Simulation summary

Cd1 Se4 V2 (Fd-3m, no. 227), same cell size and shape as CdCr2Se4 by WC → average DOS within approximately ±0.4 eV of the Fermi level 0.822 states/eV per atom, spin polarization near the Fermi level 98.82 %, largest on-site spin moment 2.128 Bohr magnetons
TiNbAlC (P-6m2), -0.5% biaxial strain in the (0001) plane by GGA-PBEsol → lattice parameter a 3.035 Å, unit-cell edge length c 13.84 Å, density 5.408 g/cm3, average nearest-neighbor distance ⟨dNN⟩ 2.299 Å, shortest Nb–X distance (X in the first shell) 2.171 Å, d_max from Nb to its first coordination shell 2.171 Å